Simulation summary

- CaTl2O4 (Cmcm, #63), Ge_Tl defect, substitution level 1/12: SevenNet-l3i5 (machine-learned potential) ΔE_sub -2.52 eV